First-principles data

Q: What does r2SCANh give for AuCu2I3 [P3m1] (+2.4% uniaxial strain along [11-20])?
A: The computed smallest direct gap is 1.639 eV.